BaAg2GeTe4 (space group I222, orthorhombic)
functional: Boltzmann transport at a constant relaxation time (r2SCAN's bands fitted to HSE06's, with spin-orbit coupling)
complexity factor (p-type, 10²⁰ carriers/cm³, 300 K): 1.5

TlTe (space group R3m, rhombohedral)
functional: Boltzmann transport at a constant relaxation time (r2SCAN's bands fitted to HSE06's, with spin-orbit coupling)
complexity factor (p-type, 10²⁰ carriers/cm³, 300 K): 1.9

La2Sc2O5 (space group Imma, orthorhombic)
functional: Boltzmann transport at a constant relaxation time (r2SCAN's bands fitted to HSE06's, with spin-orbit coupling)
complexity factor (p-type, 10²⁰ carriers/cm³, 300 K): 3.2